Simulation summary

DFT (PBEsol) predicts that CoCuGeSi [Pm, no. 6] has a lattice constant a of 5.269 Å, a lattice constant b of 3.387 Å, a lattice constant c of 5.797 Å, a density of 7.165 g/cm³, a mean distance to the nearest neighbour of 2.310 Å and a β of the conventional cell of 90.07 °.